DFT results

formula; symmetry; system; method; ΔHf [eV atom⁻¹]; experiment
vacancy-ordered double perovskite Rb₂PdBr₆; -; -; r2SCAN+rVV10; -1.15; -
Ba₂Pa₂O₇ (barium protactinium oxide); I4/mmm, #139; -; DFT-r2SCAN; -3.60; -
Cd₄OF₆; P4₂/nmc, #137; -; DFT-r2SCAN; -2.27; -
NaMnCrCl6; R3; -; DFT-r2SCAN; -1.61; -
vacancy-ordered double perovskite Cs₂MoCl₆; Fm3̄m, #225; -; r2SCAN+U; -1.73; formation enthalpy -1512 kJ/mol (single crystal, 298 K)
mullite-type BiMn₂O₅; -; -; r2SCAN+U; -1.81; -
P₂SeS₂; I2₁2₁2₁, #24; spin-restricted; DFT-r2SCAN; -0.07; -
CdAl₂S₄ (cadmium aluminum sulfide); I4̄2m, #121; -; HSEsol; -1.09; -
Ta-Fe compound TaFe₂; Fd3̄m, #227; -; DFT-r2SCAN; -0.08; TaFe2 (P63/mmc): formation enthalpy -13.8 kcal/mol (298 K)
YbRhAs (ytterbium rhodium arsenide); P6̄2m, #189; -; DFT-r2SCAN; -1.13; -
CoPtO3; R3c; -; r2SCAN+U; -0.92; -
ordered K₀.₅Na₀.₅Po; P6₃/mmc, #194; -; r2SCAN+rVV10; -0.73; -